Calculated properties

[r2SCAN+U shifted to the HSE06 gap] CrF₆La (space group Fm3̄m): refractive index at long wavelengths = 1.43, electronic permittivity = 2.04, refractive index at 589 nm = 1.44, Abbe number = 69, onset of direct absorption at 1 per μm = 6.87 eV, calculated onset above band gap = 0.87 eV
[r²SCAN] Rh6CuGa5 (space group Cmmm): shear modulus = 88.7 GPa, Young's modulus = 234 GPa, Poisson ratio = 0.32, density = 10.7 g/cm³, hydrostatic bulk modulus = 214 GPa, universal anisotropy index = 0.13
[r2SCAN+U] MgNi2O4 (space group I41/amd): elastic constant (C11) = 299 GPa, elastic constant (C12) = 80.2 GPa, elastic constant (C13) = 133 GPa, elastic constant (C33) = 225 GPa, elastic constant (C44) = 87.7 GPa, elastic constant (C66) = 27.5 GPa
[r2SCAN shifted to the HSE06 gap] AuCuNb₂S₄ (space group P3̄m1): refractive index at long wavelengths = 3.72, electronic permittivity = 13.8, refractive index at 589 nm = 4.54, birefringence at long wavelengths = 0.409, birefringence at 589 nm = 0.561, onset of direct absorption at 1 per μm = 1.26 eV
[r²SCAN] Ca12MgPd5 (space group Immm): states at the Fermi level per eV per atom of its element (Ca 3d) = 0.54, states at the Fermi level per eV per atom of its element (Pd 4d) = 0.15
[r²SCAN] CeO₆PbW (space group P3̄1c): nearest neighbours (W–O) = 1.93 Å, nearest neighbours (Ce–O) = 2.24 Å, nearest neighbours (Pb–O) = 2.57 Å
[r2SCAN+U] zircon-type O₄SiU: mean Bader charge (U) = 2.75 e, mean Bader charge (Si) = 3.31 e, mean Bader charge (O) = -1.52 e
[r2SCAN+rVV10] Br₃CaH₃S (space group Cm): electron effective mass = 1.20 electron masses
[r²SCAN] La₈O₂₁Pd₄ (space group P6₃cm): magnetic moment = 0.1 μB per atom
[r2SCAN+rVV10] At₆Cs₂GdK (space group Fm3̄m): field gradient Vzz (Cs) = 0.00 ×10²¹ V/m², field gradient Vzz (K) = 0.00 ×10²¹ V/m², field gradient Vzz (Gd) = 0.00 ×10²¹ V/m², field gradient Vzz (At) = 19.8 ×10²¹ V/m², field gradient's asymmetry (At) = 0.00
[r²SCAN] ordered Hf₀.₂₅Zr₀.₇₅ (space group P6₃/mmc): states at the Fermi level = 0.70 per eV per atom
[r2SCAN+rVV10] Br₅CsRb₂Sr (space group Immm): electron density of states mass = 0.41 m_e, effective density of conduction states at 300 K = 6.6e+18 per cm³, distance to the next conduction band = 1.14 eV, hole mass = 2.0 m_e, hole density of states mass = 9.0 m_e, effective density of valence states at 300 K = 6.7e+20 per cm³
[r²SCAN] Mn₂S₄Sn (space group Cmmm): magnetic moment = 0.0 μB per atom
[r²SCAN] MoPt₁₄V (space group P4/mmm): nearest neighbours (Mo–Pt) = 2.73 Å, nearest neighbours (Pt–Pt) = 2.73 Å, nearest neighbours (V–Pt) = 2.73 Å
[r²SCAN] Cu₄LaY₅ (space group P4/mmm): elastic constant (C11) = 105 GPa, elastic constant (C12) = 38.2 GPa, elastic constant (C13) = 34.3 GPa, elastic constant (C33) = 89.8 GPa, elastic constant (C44) = 31.5 GPa, elastic constant (C66) = 27.6 GPa
[r²SCAN] Al₆MnTi (space group P4/mmm): formation energy = -0.3 eV per atom
[r²SCAN] Ba2Zn4Al3Sn (space group P-4m2): mean Bader charge (Ba) = 1.18 e, mean Bader charge (Zn) = -0.70 e, mean Bader charge (Al) = 0.31 e, mean Bader charge (Sn) = -0.49 e
[r²SCAN] N₂OZr₂ (space group P1): elastic constant (C45) = 7.5 GPa, elastic constant (C46) = -1.3 GPa, elastic constant (C56) = 0.7 GPa
[r2SCAN+rVV10] C₇H₁₀FN₃O₃S (space group P1̄): elastic constant (C44) = 4.8 GPa, elastic constant (C55) = 5.1 GPa, elastic constant (C66) = 4.3 GPa, elastic constant (C14) = 0.3 GPa, elastic constant (C15) = 1.2 GPa, elastic constant (C16) = -1.1 GPa
[r²SCAN] Ca₂Ir₃RhSn₄ (space group P4̄m2): bulk modulus = 118 GPa
[r²SCAN] SrIrGe3 (space group I4mm): shear modulus = 46.0 GPa, Young's modulus = 119 GPa, Poisson ratio = 0.29, density = 8.16 g/cm³, hydrostatic bulk modulus = 94.5 GPa, universal anisotropy index = 0.04
[r2SCAN+rVV10] C₁₉H₁₇N₃ (space group P1̄): volume = 9 Å³ per atom
[r2SCAN+rVV10] Br₈KNaNp₂ (space group P1̄): electron effective mass = 27.00 electron masses
[r²SCAN] Rb2Pa(IO3)6 (space group R-3): magnetic moment = 0.0 μB per atom